Calculated properties

DFT (r2SCAN) run on amorphous In-Ga-Zn oxide (In:Ga:Zn = 2:1:2), 28 Zn atoms, defect-free, quenched sample 6 (remark: not checked against measurements; a learned potential made the glass) finished: mean initial-state 1s binding energy of the 23 Zn atoms bound to 4 O minus that of all Zn atoms = 0.04 eV, mean initial-state 1s binding energy of the 5 Zn atoms bound to 5 O minus that of all Zn atoms = -0.19 eV